Computed values

When AlTi2BaO6 (space group Cm) is calculated with PBEsol+DMFT, the highest long-lived on-site d-electron moment in the paramagnetic (PM) phase is 0.983 μB and the largest unscreened (instantaneous) d-shell local moment is 1.386 μB. We ran HSE12s on a (100)-oriented surface of Ir2TiCaGe (space group I-4m2) (8.1 Å slab) (remark: doubtful: it includes the strain energy of another functional's geometry) and found that its surface energy γ is 1.48 J/m2. When a (101)-oriented surface of Cu5Ag2 (space group I4/mmm) (8.2 Å slab) is calculated with HSE12s, the calculated VBM–CBM gap is 0.00 eV. We ran r2SCAN meta-GGA on a neutral missing Co atom (VCo) in CoFe3 (space group P4/nmm) (calculated in a cell of 32 atoms) and found that its average DOS within approximately ±0.4 eV of the Fermi level is 0.454 states/eV per atom, its spin polarization near the Fermi level is -42.74 %, its M_tot per cell is 78.2 μB and its highest spin magnetic moment among all atomic sites is 2.991 μB.